DFT results

compound & symmetry & functional & result \\
\hline
Y$_4$Co$_3$Ge$_8$ & Pmm2 & r2SCAN & resistivity times mean free path along worst axis 90.7 ×10⁻¹⁶ Ω m² \\
Ba$_3$Au$_2$Zn$_3$ & Cmcm & r2SCAN & resistivity times mean free path along worst axis 41.8 ×10⁻¹⁶ Ω m² \\
V$_{12}$ZnSn$_3$ & Pmmm & r2SCAN & resistivity times mean free path along worst axis 68.0 ×10⁻¹⁶ Ω m² \\
Zr$_3$Pt$_{12}$Al & P4/mmm & r2SCAN & resistivity times mean free path along worst axis 40.5 ×10⁻¹⁶ Ω m² \\
CaIrZnSn & C2/m & r2SCAN & resistivity times mean free path along worst axis 33.1 ×10⁻¹⁶ Ω m² \\
Hf2Fe5SiB2 & P4/mbm & r2SCAN & resistivity times mean free path along worst axis 38.4 ×10⁻¹⁶ Ω m²; spin polarisation of current 8 % \\
Zr$_3$Al$_2$ & P4/mbm & r2SCAN & resistivity times mean free path along worst axis 20.5 ×10⁻¹⁶ Ω m² \\
Sc$_3$HfPt$_2$ & Pmc2$_1$ & r2SCAN & resistivity times mean free path along worst axis 32.7 ×10⁻¹⁶ Ω m² \\
SrCu2InS4 & I-42m & r2SCAN & resistivity times mean free path along worst axis 92.8 ×10⁻¹⁶ Ω m² \\
Ta$_2$Rh$_3$Pt$_3$ & Pmmm & r2SCAN & resistivity times mean free path along worst axis 20.6 ×10⁻¹⁶ Ω m² \\
LaAuZn$_3$ & Cmcm & r2SCAN & resistivity times mean free path along worst axis 18.4 ×10⁻¹⁶ Ω m² \\
Ca$_3$AgSn$_2$ & Pnma & r2SCAN & resistivity times mean free path along worst axis 92.7 ×10⁻¹⁶ Ω m² \\
Ni$_{12}$GaSn$_3$ & P4/mmm & r2SCAN & resistivity times mean free path along worst axis 49.0 ×10⁻¹⁶ Ω m²; spin polarisation of current 24 % \\
Sc4AuZn3 & P4/mmm & r2SCAN & resistivity times mean free path along worst axis 19.6 ×10⁻¹⁶ Ω m² \\
CrPaSb2O8 & Cmmm & r2SCAN+U & resistivity times mean free path along worst axis 249 ×10⁻¹⁶ Ω m² \\
Hf$_6$AuSb$_2$ & P$\bar{6}$2m & r2SCAN & resistivity times mean free path along worst axis 75.7 ×10⁻¹⁶ Ω m² \\
La2Ni9Si & Cmmm & r2SCAN & resistivity times mean free path along worst axis 20.6 ×10⁻¹⁶ Ω m²; spin polarisation of current 12 % \\
Ti$_2$MoZn & P4/mmm & r2SCAN & resistivity times mean free path along worst axis 12.2 ×10⁻¹⁶ Ω m² \\
Pd$_5$Al$_2$Si & Pbam & r2SCAN & resistivity times mean free path along worst axis 18.5 ×10⁻¹⁶ Ω m² \\
Hf$_3$Zr$_3$GeSb$_2$ & P$\bar{6}$2m & r2SCAN & resistivity times mean free path along worst axis 49.9 ×10⁻¹⁶ Ω m² \\
CoPd$_2$Pt$_5$ & I4/mmm & r2SCAN & resistivity times mean free path along worst axis 14.2 ×10⁻¹⁶ Ω m² \\
Tl2PbNi2O6 & C2/m & r2SCAN+U & resistivity times mean free path along worst axis 64.7 ×10⁻¹⁶ Ω m²; spin polarisation of current 26 % \\
NbCrSi$_4$ & C2/m & r2SCAN & resistivity times mean free path along worst axis 30.2 ×10⁻¹⁶ Ω m² \\
CuZnGa$_3$ & C2/m & r2SCAN & resistivity times mean free path along worst axis 11.3 ×10⁻¹⁶ Ω m² \\